Computed values

Calculations on monoclinic Be2ZnTe3 [Cc] with r²SCAN shifted to the HSE06 gap+SOC yield a refractive index at long wavelengths of 2.66, an electronic permittivity of 7.07, a refractive index at 589 nm of 2.85, a birefringence at long wavelengths of 0.017, a birefringence at 589 nm of 0.023 and an onset of direct absorption at 1 per μm of 3.37 eV.